Hf0.5Zr0.5O2 with the monoclinic P21/c structure, Sr acceptors on 6.25% of the cation sublattice, O-site vacancies (3.12%) providing charge compensation, zero pressure, one Hf15Zr15Sr2O62 SQS by HSE06 (remark: not checked against measurements) => mean optical dielectric constant 4.29